Simulation summary

compound & symmetry & functional & result \\
\hline
orthorhombic Na$_2$BaCuGaSi$_3$ & Pmn2$_1$, #31 & HSE06 & calculated E$_g$^dir 0.82 eV; calculated electronic band gap E$_g$ with SOC included 0.76 eV \\
tetragonal Sr$_2$CuSF$_3$ & P4/nmm, #129 & HSE06 & calculated E$_g$^dir 2.98 eV; calculated electronic band gap E$_g$ with SOC included 2.97 eV \\
hexagonal CsZr$_3$N$_4$ & P6$_3$/mmc, #194 & r²SCAN+rVV10 & net spin moment 0.00 μB/atom \\
SrSc7In7HfF48 & P1 & r²SCAN0 & heat of formation -3.71 eV/atom \\